Calculated properties

TlVCl₂F [P4/mmm] / r2SCAN+U / calculated direct gap E_g^dir 1.75 eV / calculated E_g^SOC 1.41 eV
LiMgHgF₆ [C2/c] / hybrid DFT (HSE06) / calculated direct gap E_g^dir 1.58 eV / calculated E_g^SOC 1.58 eV